Calculated properties

## TiOCl (Pmmn, orthorhombic), under uniaxial strain of -0.75% in the [010] direction
r²SCAN+D3(BJ) results
maximum distance from Ti to its first-shell neighbors: 2.077 Å